Compound	Space group	Theory	E_form [eV/atom]
BaO6SrTi2	Fm-3m	optB86b-vdW	-3.37